{"formula": "clean C54-TiSi2(001) surface", "case": "reaction RuCpEt(CO)2 → C9H9O2Ru* + H* (by C-H scission; RuCpEt(CO)2 = dicarbonyl(cyclopentadienyl)(ethyl)ruthenium), 1.57 nm² cell, gas at 10 Pa", "xc": "transition-state theory on rev-vdW-DF2//r2SCAN+rVV10", "remark": "this method missed its lab check on sticking probabilities; includes a rearrangement of the surface; the adsorbed molecule has a nearly broken bond; the slab has a lower form; with estimated vibrations", "Arrhenius activation energy of the reaction from the adsorbed state (250 °C) [eV]": 0.65, "log10 of the rate constant of the reaction from the adsorbed state in s⁻¹ (250 °C)": 6.4}
{"formula": "loss of one H atom from adsorbed Ti(C2H5)Br3 to the surface, forming Ti(C2H4)Br3* and H*, on Al-terminated Al3Ti(110)", "xc": "harmonic transition-state theory on rev-vdW-DF2", "remark": "this method missed its lab check on barriers", "log10 of the forward rate constant in s⁻¹ (200 °C)": -1.3, "log10 of the forward rate constant in s⁻¹ (300 °C)": 1.1, "log10 of the forward rate constant in s⁻¹ (400 °C)": 2.8, "log10 of the backward rate constant in s⁻¹ (300 °C, per site at unit coverages)": 3.6}
{"formula": "MeOH adsorbed on bare hexagonal La2O3(0001)", "case": "coverage 0.83 per nm², intact", "xc": "RPBE-D3//r2SCAN+rVV10", "remark": "at best metastable, as a reacted form is lower in r2SCAN+rVV10", "adsorption energy (negative if bound) [eV]": -0.62}
{"formula": "silicon nitride wet-etch step in which two HF molecules cleave the Si-N bond of the model cluster Si(NHSiH3)3-NH2 in water", "case": "3 further explicit waters, etchant at 1 mol/L, its parts already together, associative path", "xc": "ωB97M-V/SMD//B3LYP-D4", "remark": "this method missed its lab check; the change with temperature is unreliable; ωB97M-V's Si-N barriers are far below those from measured etch rates", "Gibbs energy barrier at 80 °C (largest rise from the reactants or any minimum reached first) [kJ/mol]": 27.5, "log10 of the Eyring rate per bond in s⁻¹ (80 °C, 1 mol/L of preassociated etchant)": 8.8}
{"formula": "reaction of HF with B(OH)2–OB(OH)2 (model compound for B2O3) that cleaves the B–O linkage in aqueous solution", "case": "3 further explicit waters, etchant at 1 mol/L, associative path", "xc": "ωB97M-V/SMD//B3LYP-D4", "remark": "this method missed its lab check; the change with temperature is unreliable", "Gibbs energy barrier at 80 °C (largest rise from the reactants or any minimum reached first) [kJ/mol]": 59.2, "log10 of the Eyring rate per bond in s⁻¹ (80 °C, 1 mol/L of etchant)": 4.1}
{"formula": "fourth transition state in the aqueous cleavage of the Si-O bond of SiF3-OSi(CH3)3 (a cluster model of a silylated oxide or low-k film) by water", "case": "3 further explicit waters, in pure water, associative path; at this point: Si-O breaks", "xc": "B3LYP-D4/C-PCM", "Si-O distance (bond to the leaving group) [Å]": 2.222, "magnitude of the imaginary frequency [cm-1]": 116}
{"formula": "TiSi (titanium silicide)", "sg": "Pnma", "case": "silicon on the titanium site", "xc": "r2SCAN meta-GGA", "relaxation volume (96-site supercell) [Å³]": 2.3, "Bader charge of the antisite Si atom [e]": -0.11}
{"formula": "one added water molecule (whole or as two hydroxyls) in amorphous In-Zn oxide (In:Zn = 2:1)", "case": "at a site beside a void where it rests at charge 0 as two hydroxyls, with O bonded to Zn at 2.05 Å, In at 2.16 Å, In at 2.22 Å, and O bonded to Zn at 1.93 Å, In at 2.12 Å", "xc": "DD-PBE0", "remark": "a learned potential made the glass; not checked against measurements, and a related check on crystals missed; one site in one model", "energy as two hydroxyls less that as the whole molecule [eV]": -0.22}
{"formula": "amorphous In-Zn-O with In:Zn = 1:5", "case": "O atom (neighbours Zn at 1.97 Å (which has 4 O), Zn at 2.04 Å (4 O), Zn at 2.11 Å (4 O), In at 2.11 Å (5 O)), defect-free, quenched sample 2", "xc": "HSE06 ΔSCF on r2SCAN geometries", "remark": "not checked against measurements; a learned potential made the glass", "core-level O 1s binding-energy shift (relative to its element's mean in the defect-free film) [eV]": 0.60}
{"formula": "RuO4 on the bare TiN(100) surface", "case": "coverage 0.86 per nm², intact", "xc": "RPA@PBEsol//r2SCAN+rVV10", "remark": "not checked against measurements; the RPA's k-mesh may be too coarse; partly dissociated, with a bond stretched by over 18%", "adsorption energy (negative if bound) [eV]": -8.14}
{"formula": "H2SO4-assisted hydrolysis of the Si–O bond in the SiO2 cluster model Si(OSiH3)2F-OSiH3 in aqueous solution", "case": "3 further explicit waters, etchant at 1 mol/L, its parts already together, associative path", "xc": "ωB97M-V/SMD//B3LYP-D4", "remark": "this method missed its lab check", "Gibbs energy barrier at 25 °C (largest rise from the reactants or any minimum reached first) [kJ/mol]": 75.2, "log10 of the Eyring rate per bond in s⁻¹ (25 °C, 1 mol/L of preassociated etchant)": -0.4}
{"formula": "surface reaction NH3* → NH2* + H* on the Si-terminated MnP-type RhSi(011) surface (axes b < a < c)", "xc": "RPBE//rev-vdW-DF2", "activation barrier from the adsorbed reactant [eV]": 0.91, "energy of the transition state relative to the gas-phase reactant [eV]": 0.18}